At the rev-vdW-DF2 level, H loss from adsorbed AlH(CH3)2 to give Al(CH3)2* and H* on the Al/Ni termination of NiAl(110) after preadsorption of 5.3 CH3/nm² (slab area 0.94 × 10⁻¹⁴ cm² per cell) shows a r(Al···H) of the scissile bond in the transition structure of 3.03 Å, a magnitude of the TS imaginary frequency with the slab atoms held fixed of 290 cm^-1, a q_Bader(ads) at the TS of 0.00 e and a ZPE correction to the forward barrier of -0.04 eV.

According to optB86b-vdW, a bilayer of α-In2Se3-type Al2Te3 (fourfold side down) on α-In2Se3-type Al2Te3 (fourfold side up) sliding from AcBbA BaAcB to AcBbA CbBaC stacking (site order: bottom to top, uppercase = anion) (remark: not checked against measurements) has a cell parameter a (kept at the isolated-layer value) of 4.090 Å.

At the RPBE on r2SCAN geometries level, the recoil ejection of TiF from the surface of fluorinated anatase TiO2(001), with 4.7 terminal F per nm² (surface-normal impulse toward the vacuum on all of TiF, linked to the slab by 4 Ti–O bonds, its Ti located 1.45 Å below the uppermost atom, 1.28 nm² cell at 0 K) (remark: not checked against measurements) shows an E_removal (neutral TiF to infinite separation, unrelaxed) of 15.20 eV.

At the r2SCAN on r2SCAN+rVV10 geometries level, an N atom (bonded to 2 C, and to Cu of the surface) of intact adsorbed pyridine on clean (111) surface of Cu2O (adsorbate coverage of 0.81 per nm²) (remark: another termination may be more stable; the surface is metastable, as it has a lower form; includes a rearrangement of the slab) shows an initial-state Bader charge of N (no core hole) of -1.30 e.

According to LAK with a full core hole on r2SCAN geometries, an O atom (neighbours Zn at 2.09 Å (which has 4 O), In at 2.22 Å (5 O), In at 2.23 Å (5 O), In at 2.34 Å (7 O)) in amorphous In-Ga-Zn oxide (In:Ga:Zn = 2:1:2) (defect-free, quenched sample 5, 1 eV broadening, energy scale calibrated to ZnO's measured peak) (remark: not checked against measurements; a learned potential made the glass) has an absolute height of the 1st of 4 peaks in the oxygen K-edge absorption spectrum of 1.23 Mb, a peak absorption cross section at the oxygen K edge (2nd peak out of 4) of 0.64 Mb, an O K-edge XAS peak height (absolute cross section, 3rd of 4 peaks) of 0.53 Mb and an O K-edge XAS peak cross-section (peak 4 of 4) of 0.38 Mb.

According to DFT-r2SCAN, Cu_i in luzonite-type Ga3AlAs4 (ordered phase of the alloy) (remark: the guest may have taken a host atom's site) has a closest copper–arsenic distance, charge state -1 of 2.30 Å.

At the r2SCAN+rVV10 level, the reaction N2H4 → NHNH2* + H* (dissociative adsorption) on uncovered (10-10) face of ZnO in the wurtzite structure (slab model with a 1.34 nm² lateral cell) (remark: this method missed its lab check on barriers; a lower path may exist) shows a transition-state energy relative to the adsorbed state of 0.70 eV, a relative energy of the transition state (zero = separated reactants) of -1.28 eV and a reverse activation energy of 0.44 eV.

According to RPBE on rescaled rev-vdW-DF2 geometries, inward migration of atomic hydrogen at the (111) surface of molybdenum (5 H adatoms per cell (9.7 per nm²), the least tightly bound one going from its lowest-energy absorbed state up to 2.15 Å deep to the lowest-energy one 2.15–4.3 Å deep, the rest staying on the surface) (remark: not checked against measurements) has an overall energy barrier without zero-point correction of 0.18 eV.

According to DFT-r2SCAN, a Zn atom (bonded to 4 O at 1.95 to 2.02 Å) (the higher in coupling of 2 such) in amorphous In-Zn oxide (In:Zn = 1:2) (defect-free, quenched sample 7) (remark: such values missed their lab check; a learned potential made the glass) has a QCC C_Q for Zn-67 of 9.5 MHz and a η (EFG) of 0.67.

According to r2SCAN+rVV10 on r2SCAN geometries, mode I cleavage on (0001) in SiC (silicon carbide) (P63mc, #186) (6H, interlayer spacing 1.89 Å at the cut, complementary Si- and C-terminated faces) (remark: not checked against measurements; may depend on the slab's thickness) has a relaxed work of separation W_sep in the 1×1 surface cell (both surfaces combined) of 7.42 J/m^2 and an unrelaxed cleavage energy (total for both faces) of 7.94 J/m^2.

At the r2SCAN on HSE06 geometries level, La on Zr's site next to interstitial H in HfZrO4 (Pc) (polar orthorhombic phase, Hf and Zr in alternate (001) planes, charge -1, spin 1/2, about C1 symmetry, nucleus: Hf with 7 O at 2.06 to 2.23 Å, 3.37 Å from the atom with the most spin) (remark: this charge is never the stable one) shows a Voronoi spin population of the atom of 0.026 electrons.

At the DFT-PBEsol level, Co substituting for Si at the coincidence interface of C54 TiSi2(001) with Si-terminated 3C-SiC(111) (one solute atom per 0.59 nm², matched at 3:7 surface cells, rotated by 10.7°, SiC strained by 1.6% and 1%, with a the shortest axis and c the longest) (remark: not checked against measurements; an idealized interface, with no sites tried inside the SiC) shows a min E_seg vs. substitutional solute in bulk TiSi2 (E_seg < 0: segregation favored) of -2.74 eV.